Calculated properties

r²SCAN+U predicts that LiFeAsO4 in C2221 has a shear modulus of 17 GPa and a Young's modulus of 46 GPa.
r²SCAN predicts that the (112) surface of MgNi2Pd5 in P4/mmm has a work function of 4.61 eV.
r²SCAN+rVV10 predicts that Co2Zr2TaN5 in P1 has a largest atomic moment of 1.92 μB, a magnetisation of 0.00 T and a lead of parallel spins over the best other order of -41 meV per magnetic atom.
r²SCAN gives TiMn2Rh in F-43m a lead of parallel spins over the best other order of -158 meV per magnetic atom.